Computed values

amorphous SiO2 with 4.1 OH per nm², carrying the product of O-H* + MoOF4 → O-MoOF3* + HF, reaction MoOF3* + H2 → MoHF3(OH)*, surface cell area 1.45 nm², p = 10 Pa; transition-state theory on ωB97M-V//r2SCAN+rVV10 (remark: not checked against measurements; one patch of a glass that a learned potential made; the product can fall back, so it assumes a further step that takes 1 s; the slab has a lower form; with estimated vibrations); log10 of the net turnover frequency in s⁻¹ at 150 °C, neglecting competing reactions: -27.6; log10 of the net turnover frequency in s⁻¹ at 250 °C, neglecting competing reactions: -23.9; log10 of the net turnover frequency in s⁻¹ at 350 °C, neglecting competing reactions: -22.0; log10 of the net turnover frequency in s⁻¹ at 450 °C, neglecting competing reactions: -20.6
amorphous Si3N4 with surface densities of 4.3 NH2 and 4.3 NH per nm², reaction [C5H9O2]* + MoO2Cl2 → Cl* + [C5H9O2]MoO2Cl at a full inhibitor layer of pivalic acid (bound by tBuCOOH + NH2* → C5H9O2* + NH3; 3.4 per nm²), less one molecule per cell,, surface cell area 1.16 nm², p = 10 Pa; transition-state theory on r2SCAN+rVV10 (remark: not checked against measurements; from a constrained structure, not a true saddle; its edge-sharing tetrahedra may be unusually reactive; one patch of a glass that a learned potential made; the slab has a lower form; with estimated vibrations); log10 of the net turnover frequency in s⁻¹ at 250 °C, neglecting competing reactions: -6.1; log10 of the net turnover frequency in s⁻¹ at 400 °C, neglecting competing reactions: -5.2; log10 of the net turnover frequency in s⁻¹ at 550 °C, neglecting competing reactions: -4.5